Simulation summary

Crystal  Space group  Theory  Remark  Formation enthalpy [eV/atom]
rhombohedral CaPdCuZn  R3m, rhombohedral  r²SCAN  -  -0.41
monoclinic In$_{4}$SeS$_{7}$  Cm, monoclinic  HSE06+D3(BJ)  -  -0.61
trigonal Rb$_{2}$LiIrH$_{6}$  P$\bar{3}$m1, trigonal  r²SCAN  -  -0.52
Ca6Pd5Ag  Cmmm  LDA  doubtful: it includes the strain energy of another functional's geometry  -0.63
monoclinic MgAgGaSe$_{3}$  Cm, monoclinic  PET-MAD-S 1.6+D3(BJ) (machine-learned potential)  -  -0.81
monoclinic Pt$_{16}$BiSb  C2/m, monoclinic  PET-OMat-S (machine-learned potential)  -  -0.05
NbWSe2Te2  Cm  rev-vdW-DF2  doubtful: it includes the strain energy of another functional's geometry  -0.40
cubic KBaSb  F$\bar{4}$3m, cubic  LAK  doubtful: it includes the strain energy of another functional's geometry  -0.90